Q: What does PBEsol give for LaY4 (space group R-3m)?
A: The average DOS within approximately ±0.2 eV of the Fermi level is 1.433 states/eV per atom, the G_H is 24.19 GPa, the E_VRH is 60.21 GPa, the elastic stiffness c11 is 77.96 GPa, the elastic stiffness c12 is 22.11 GPa and the elastic stiffness c13 is 18.03 GPa.

Task: estimate the LDA result for a tungsten-on-magnesium substitution (6-fold site) in Mg₃Nb₆O₁₁ (magnesium niobium oxide) (space group P3̄m1) (substituted fraction x = 1/6).
Answer: net μ_spin per cell 2.04 Bohr magnetons and max. atomic spin moment m_s 1.113 Bohr magnetons

Task: estimate the r2SCAN result for the (110) surface of TiVZn4 (space group P4/mmm) (3.8 Å film).
Answer: net spin moment 0.3 Bohr magnetons per atom

Task: estimate the r²SCAN+SOC result for a tantalum-on-zirconium substitution in Zr-Ti-In compound Zr₂TiIn (space group P4/mmm) (substituted fraction x = 1/16).
Answer: average DOS within approximately ±0.4 eV of the Fermi level 1.048 states/eV per atom

Q: What does MS-PBEl give for the Pt-Pd compound PtPd₄ (space group I4/m)?
A: The calculated band-gap energy is 0.0 eV.

Q: What does r2SCAN give for Cl₂Cs₂F₂Pb (space group I4/mmm)?
A: The harmonic mean of the directional hole effective masses is 0.726 m_e.

Task: estimate the TM result for the Zr-Au-Zn compound ZrAuZn₂ (space group Fm3̄m) (remark: doubtful: it includes the strain energy of another functional's geometry).
Answer: ΔH_f -0.3 eV/atom

Task: estimate the HSE06 result for a sheet of Pt2SSe3 (remark: doubtful).
Answer: electron affinity (EA) 4.4 eV

Task: estimate the PBEsol result for N₃PRu₂ (space group Pm).
Answer: mean atomic volume 10 A^3/atom

Task: estimate the HSE06 result for the La-Y-Al compound LaYAl₂ (space group Fm3̄m).
Answer: average DOS within approximately ±0.4 eV of the Fermi level 0.309 states/eV per atom

Q: What does BLYP give for the (110) facet of CdSn₃Se₄ (cadmium tin selenide) (space group P4/mmm) (11.8 Å thick layer)?
A: The ionisation energy is 3.9 eV.

Q: What does r2SCAN give for a neutral indium vacancy defect (next to 3 N and 1 P) in Al₂In₂NP₃ (space group P3m1) (relative to the pure elements, supercell of 32 atoms)?
A: The defect formation energy is 4.6 eV.

Task: estimate the LDA result for Ba₃Y₂O₆ (barium yttrium oxide) (space group I4/mmm) (remark: doubtful: it includes the strain energy of another functional's geometry).
Answer: ΔH_f -3.4 eV/atom

Task: estimate the PBEsol result for a neutral Si vacancy (next to 1 Nb, 4 Si and 3 Ti) in TiNbSi4 (space group C2/m) (36-atom cell, from the pure elements).
Answer: defect formation energy 0.7 eV

Q: What does r²SCAN+D3(BJ) give for a tin-on-lead substitution in MgPbBr₄ (magnesium lead bromide) (space group P2/m) (substituted fraction x = 1/4)?
A: The substitution energy E_sub is 0.7 eV.

Q: What does r2SCAN give for Zr substituting for Ta in Ba4Ta2O9 (space group P63/m) (1 in 4)?
A: The net μ_spin per cell is 1 Bohr magnetons and the max. atomic spin moment m_s is 0.492 Bohr magnetons.